With DFT (r2SCAN), we obtain for gallium substituting for hafnium near the interface of amorphous HfO$_2$ on amorphous InGaZn$_4$O$_7$ (3.8 Å into the amorphous HfO2 from interface 1, at a site bonded to 7 O, Fermi level at the VBM of amorphous InGaZn4O7, against α-Ga and hcp Hf) (remark: one site in one model; includes a wider rearrangement of the stack; not converged with the cell's size; not checked against measurements) a formation energy (q = 0) of 7.31 eV.

Calculations on the arsenic-fluorine pair (AsN–FN) in wurtzite GaN (P6$_3$mc) (net charge 0 e) with DFT (r2SCAN) (remark: such values missed their lab check, which had only other elements) yield a Ga 2p XPS binding energy shift from the pristine host (initial-state approximation, one atom 1.8 Å away from the defect center) of -0.14 eV, a Ga 2p binding energy shift from the defect-free crystal in the initial-state approximation, for one atom 2.5 Å from the defect centre (lower value of 2 site types at this distance) of 0.53 eV, an initial-state Ga 2p core-level shift (CLS, binding-energy scale) from pristine bulk for one atom in the shell 2.5 Å from the defect center, higher in value of the shell's 2 site classes of 0.59 eV, an average change in gallium 2p binding energy from its perfect-crystal value for 2 atoms 2.7 Å from the defect center (initial-state approximation) of 0.12 eV, a Ga 2p XPS binding energy shift from the pristine host (initial-state approximation, one atom 3.3 Å away from the defect center) of -0.08 eV and a Ga 2p XPS binding energy shift from the pristine host (initial-state approximation, one atom 3.9 Å away from the defect center) of 0.08 eV.

With CCSD(T)//PBE0-D3(BJ), we obtain for the gas-phase reaction Zr(OH)3 → Zr(OH)2 + OH (remark: not checked against measurements; a ground state's spin is unsure) a bond dissociation enthalpy (BDE) at 298 K of 551.3 kJ/mol.

With ωB97M(2)//PBE0-D3(BJ), we obtain for the gas-phase reaction TaCl4(NHMe) → TaHCl4 + HN=CH2 (remark: not checked against measurements) a ΔrH(298 K) of 223.3 kJ/mol.